Mg3Ni2PdIn3 in P-62m | DFT-r2SCAN | real relative permittivity (n² − k²) at 633 nm: -2.7 | imaginary part of the dielectric constant at a wavelength of 633 nm: 17